DFT results

InGaZnO4 in the amorphous phase, O atom (bonded to 1 In, 1 Ga and 1 Zn; 2.29 Å from the defect) at interstitial H (charge -1; as a hydroxyl; nearest metals Ga at 2.5 Å, Ga at 2.7 Å, In at 2.7 Å, Zn at 2.7 Å and Ga at 2.8 Å) by LAK on r2SCAN geometries (remark: such values missed their lab check; a learned potential made the glass; it may ionize in a larger cell; metals trap two of the electrons, and in HSE06 such forms are almost never as stable as charge +1; includes a lasting rearrangement of the glass) => quadrupole coupling C_Q of ¹⁷O 4.46 MHz